| Formula | Space group | Theory | Result | experimental value |
|---|---|---|---|---|
| Hg3Ga6S11 | P1 | r2SCAN | ρ 4.90 g cm⁻³; formation energy with respect to competing phases 31 meV per atom; crystal binding energy relative to isolated atoms 3.19 eV/atom | - |
| TiV2GeB4 | P-6m2 | r2SCAN | net magnetic moment μ 0.00 μ_B/atom | - |
| K2Cd3Pb | P63/mmc | r2SCAN | ΔE_f -0.15 eV/atom | - |
| ZrTcB4 | Cmmm | r2SCAN | net magnetic moment μ 0.00 μ_B/atom | - |
| NaInSn2 | C2221 | r2SCAN | average volume per atom 30.3 A^3/atom | - |
| TlCuHfS3 | Cmcm | r2SCAN | ρ 7.00 g cm⁻³; formation energy with respect to competing phases -70 meV per atom; crystal binding energy relative to isolated atoms 4.70 eV/atom | - |
| Ca2Pb | Fm-3m | r2SCAN | net magnetic moment μ 0.00 μ_B/atom | - |
| Rb3LaCl6 | R-3c | HSE06 | calculated minimum direct energy gap 6.62 eV; ρ 2.61 g cm⁻³; formation energy with respect to competing phases 20 meV per atom | - |
| Sr2As2O3Se2 | C2 | r2SCAN | calculated E_g 2.75 eV | - |
| NiPd4Cu3 | Im-3m | r2SCAN | calculated E_g 0.00 eV | - |
| bismuthyl fluoride | Imm2 | PBE | ρ 8.21 g cm⁻³; formation energy with respect to competing phases 83 meV per atom; crystal binding energy relative to isolated atoms 3.99 eV/atom | BiOF (zavaritskite, P4/nmm): density = 9 g/cm³ (synthetic) |
| AuIn2 | R-3m | PBE | ΔE_f -0.14 eV/atom | AuIn2 (Fm-3m): formation enthalpy = -18 kcal/mol (298.15 K) |